Computed values

Compound; System; Method; Remark; Result
clean Si(001)-2×1 with −3.0% in-plane biaxial strain; reaction Si2H6(g) → Si2H5* + H* (dissociative adsorption) at the two atoms of one dimer (bare Si and bare Si), 2.22 nm² cell; r²SCAN+rVV10; not checked against measurements; "adsorption energy before reaction (negative if bound) -0.62 eV; reaction energy (from the separated reactants to the product) -2.53 eV"
a-SiO₂ with a surface fluorine concentration of 4.1 at./nm²; "etch step (*O)SiF3 + H2O(g) → *OH + SiF3(OH)(g) (H2O breaking the last Si-O back bond; once the site has reacted with 1 HF), at the Si that starts bonded to F at 1.56, F at 1.57, F at 1.57 and O at 1.61 Å, whose 1.61 Å bond breaks, 1.45 nm² cell"; HSE06-D3(BJ)//r²SCAN+rVV10 with a ωB97M-V cluster correction; "not checked against measurements; one patch of a glass that a learned potential made; one site of one small amorphous model; the surface is metastable, as it has a lower form"; "adsorption energy before reaction (negative if bound) -0.30 eV; reaction energy (from the separated reactants to the separated products) 0.12 eV; reaction energy (from the separated reactants to the adsorbed products, before desorption) -0.52 eV; desorption energy of the gaseous product 0.65 eV"